Calculated properties

Q: What does r2SCAN on PBEsol geometries give for a random distribution of Ga on the Ru sublattice of ruthenium (P63/mmc) (3.1 defects per 100 lattice sites)?
A: The estimated relative weight of Ru states in the Fermi-level PDOS is 99 % and the estimated relative weight of Ga states in the Fermi-level PDOS is 1 %.